Calculated properties

Formula, Symmetry, System, Method, Result
trigonal NbWSe4, "P-3m1, trigonal", "substitutional molybdenum on the tungsten site (Mo_W), 1 in 6", PBE+D3(BJ), "lattice parameter along the a axis 3.349 Å; ⟨dNN⟩ (dopant site, 6-fold coordination) 2.546 Å; lattice volume change on a per-atom basis -0.124 %"
monoclinic WAs2, "C2/m, monoclinic", -, PBE, minimum interatomic distance 2.470 Å